First-principles data

| Crystal | Space group | System | Method | CBM depth below vacuum [eV] |
|---|---|---|---|---|
| GaAgSSe(0 1 0) surface | Cc | d_slab = 12.3 Å | r2SCAN+rVV10 | 4.3 |